First-principles data

* Ga<sub>2</sub>S<sub>2</sub>Se in I4<sub>1</sub>md: PET-OMAD-S+D3(BJ) (machine-learned potential) atomic volume 23.1 Å³/atom
* MoHf<sub>3</sub>N in Pm-3m: PBEsol+DMFT calculated VBM–CBM gap 0.00 eV